First-principles data

With r2SCAN meta-GGA, we obtain for the (113) surface of ScZr9Al2 (P4/mmm) a work function of 4.14 eV.
Calculations on SbTi6Zn(321) surface (Pm-3, No. 200) with r2SCAN meta-GGA yield a work function of 3.62 eV.